Calculated properties

## SnSi11 (space group P3m1)
optB88-vdW results
remark: doubtful: it includes the strain energy of another functional's geometry
ΔE$_f$: 0.1 eV/atom